compound	system	functional	remark	result
amorphous In-Ga oxide (In:Ga = 1:5)	O atom (bonded to 3 Ga; 2.83 Å from the defect) at an O vacancy holding two H (charge 0; as two H on metals; the missing O was bonded to 3 Ga; nearest metals Ga at 2.0 Å, Ga at 2.1 Å, Ga at 2.5 Å, Ga at 3.4 Å and In at 3.5 Å)	r²SCAN	such values missed their lab check; a learned potential made the glass	¹⁷O C_Q 4.89 MHz; EFG asymmetry parameter η 0.65
amorphous In-Ga-Zn oxide (In:Ga:Zn = 4:1:1)	O atom (bonded to 1 In, 1 Ga and 1 Zn; 3.92 Å from the defect) at an O vacancy (charge 0; the missing O was bonded to 2 In, 1 Ga and 1 Zn; nearest metals Zn at 1.7 Å, Ga at 2.0 Å, In at 2.4 Å, In at 2.6 Å and Ga at 3.2 Å)	HSE06 on r²SCAN geometries	such values missed their lab check; a learned potential made the glass	¹⁷O C_Q 5.02 MHz